At the DFT (r2SCAN) level, interstitial F at the (113) TB in C54-type TiSi<sub>2</sub> (most stable interstitial site, one solute atom per 0.72 nm², with a the shortest axis and c the longest) (remark: not checked against measurements) shows a solute segregation energy from a bulk interstitial position in TiSi<sub>2</sub> (negative for binding) of -2.58 eV.